amorphous indium zinc oxide with an atomic In:Zn ratio of 1:5, interstitial H (charge +1) by r2SCAN (remark: not checked against measurements; a learned potential made the glass; with the core hole its sign may differ; some sites include a lasting rearrangement of the glass) => 1σ scatter of initial-state O 1s core-level binding-energy shifts over 27 sites, each averaged over the O (excluding hydroxyl O) within 4 Å of the defect, with respect to the same atoms in the defect-free structure 0.10 eV
gaseous PBr3, name: phosphorus tribromide by binary-encounter-Bethe (BEB) theory on G0W0 levels//ωB97X-D3(BJ) (remark: this method missed its lab check) => peak electron-impact total ionization cross section (TICS) 16.3 Å²